Calculated properties

tetragonal AgGa₂Sn₂ in P4/mbm by r²SCAN → calculated band gap 0.00 eV
monoclinic HgPaI₆ in C2/m by HSE06 → calculated band gap 1.63 eV